With GGA-PBEsol, we obtain for a Br substitutional on C in 3C-silicon carbide (in the q = +3 charge state) (remark: from a small supercell, whose images affect the defect strongly) a distance between Br and its 4 nearest Si neighbours of 2.32 Å and a harmonic bromine–silicon stretch constant for the 4 closest silicon atoms of 6.2 eV/Å².